Simulation summary

crystal	space group	method	result
LaY7O12	I212121	DFT (r2SCAN)	gap slope with pressure 18.0 meV/GPa; calculated gap slope with log volume -2.59 eV; calculated least direct gap slope with log volume -3.49 eV; hydrostatic bulk modulus 144 GPa
VNi2Ir	I-4m2	DFT (r2SCAN)	calculated band gap 0.0 eV